Simulation summary

The (100) facet of SnLaMg in I4/mmm (6.8 Å thick film) was studied in PET-OMat-S (machine-learned potential), where its surface formation energy equals 0.9 J/m2.

Within SevenNet-0 (machine-learned potential), the (001) facet of IrScO₄ in P2₁/c (7.0 Å thick film) is found to have a surface formation energy of 0.8 J/m2.

The (010) facet of Ba₃NF₃ in P2₁/m (6.0 Å thick film) was studied in LDA (remark: doubtful: it includes the strain energy of another functional's geometry), where its surface formation energy equals 0.8 J/m2.

Within PET-OMAD-S (machine-learned potential), the (001) facet of Ga₅Zn₂Ag₄ in C2/m (6.3 Å thick film) is found to have a surface formation energy of 0.8 J/m2.

Within MACE-MPA-0 (machine-learned potential), the (100) facet of NbSr₂O₄ in I4/mmm (8.0 Å thick film) is found to have a surface formation energy of 0.6 J/m2.

Within BEEF-vdW, the (112̄0) facet of Ga₂Zn₂Pt₂Mg in R3̄m (6.5 Å thick film) (remark: doubtful: it includes the strain energy of another functional's geometry) is found to have a surface formation energy of 0.9 J/m2.

The (0001) facet of Pt₃MnSb₈ in R3̄ (11.1 Å thick film) was studied in PBEsol (remark: not the ground state), where its surface formation energy equals 1.1 J/m2.

Within PBEsol+SOC, the (110) surface of AmP in Fm-3m (10.0 Å film) is found to have a surface formation energy of 1.5 J/m2.

Within MS-B86bl, the (110) facet of GaInAgLa in F4̄3m (10.0 Å thick film) (remark: doubtful: it includes the strain energy of another functional's geometry) is found to have a surface formation energy of 0.7 J/m2.

The (101) facet of Ir₂V in I4₁/amd (11.2 Å thick film) was studied in LDA (remark: doubtful: it includes the strain energy of another functional's geometry), where its surface formation energy equals 3.9 J/m2.

The (100) facet of AuPb₂I₇ in P1̄ (12.9 Å thick film) was studied in PBEsol, where its surface formation energy equals 0.1 J/m2.

The (11-20) surface of SrAuAs in P-6m2 (8.8 Å film) was studied in MACE-MPA-0 (machine-learned potential), where its surface formation energy equals 0.7 J/m2.

The (100) facet of NiSrGe₃ in I4mm (6.5 Å thick film) was studied in r²SCAN, where its surface formation energy equals 0.8 J/m2.

The (010) facet of PdY₂Ge in Amm2 (7.7 Å thick film) was studied in PBEsol, where its surface formation energy equals 1.4 J/m2.

Within PET-OMAD-S (machine-learned potential), the (100) facet of Ga₂STe₂ in Imm2 (8.2 Å thick film) is found to have a surface formation energy of 0.3 J/m2.

Within MACE-MPA-0 (machine-learned potential), the (100) surface of SrCrNiP2 in I-4m2 (11.4 Å film) is found to have a surface formation energy of 1.3 J/m2.